rhombohedral nickel manganese aluminum oxide (NiMnAl2O6) (R3, rhombohedral), along: 0 0 1 | r2SCAN+U | ideal tensile strength along c 49.9 GPa | tensile strain at the peak stress 18 %
YNbF6 (P312) | r2SCAN meta-GGA | net magnetic moment 0.00 μB per atom
monoclinic Al5 Be4 In4 Li1 N20 Si6 (Pc, monoclinic) | r2SCAN meta-GGA | volume 10.2 Å³ per atom
Re2OsC (P63mc) | r2SCAN meta-GGA | bulk modulus 417 GPa
CaBiFeO4 (Pca21) | r2SCAN+U | calculated least direct gap 2.42 eV
monoclinic Ge1 Se1 Te1 (P21/m, monoclinic) | r2SCAN+rVV10 | density 5.95 g/cm³ | cohesive energy 3.13 eV/atom | states at Fermi level 0.434 per eV per atom [lab value: Ge1 Se1 Te1 (α): density = 5.6 g/cm³]
triclinic B9 Be1 H3 O16 (P1, triclinic) | r2SCAN meta-GGA | calculated band gap 8.30 eV
CuCo3O4 (I4/mmm) | r2SCAN+U | density 6.60 g/cm³ | energy above competing phases 75 meV/atom | states at Fermi level 0.33 per eV per atom
Mg2SbSe3Br (P-3m1) | diffusion Monte Carlo on cohesion (with LDA's fixed nodes) | cohesive energy by diffusion Monte Carlo 3.02 eV per atom
orthorhombic zinc oxide (Zn5O4) (Pmc21, orthorhombic) | r2SCAN meta-GGA | net magnetic moment 0.00 μB per atom
cubic scandium tantalum nitride (ScTa3N6) (Ia-3, cubic), (111) surface | r2SCAN meta-GGA | surface energy 1.30 J/m²
triclinic strontium hafnium oxide (SrHf2O5) (P1, triclinic) | r2SCAN meta-GGA | volume 13.8 Å³ per atom
tetragonal ordered Ta0.5Nb0.5Sb (I4/mmm, tetragonal) | r2SCAN+rVV10 | density 9.47 g/cm³ | energy above competing phases 142 meV/atom | cohesive energy 5.33 eV/atom | states at Fermi level 0.34 per eV per atom
FeGaAlRhO6 (P3m1) | r2SCAN+U | formation energy -2.02 eV per atom
LiMnFeO3 (Cm) | r2SCAN+U | formation energy -1.92 eV per atom
Nb3V2Mn7 (R3m), (01-18) surface | r2SCAN meta-GGA | surface energy 2.34 J/m²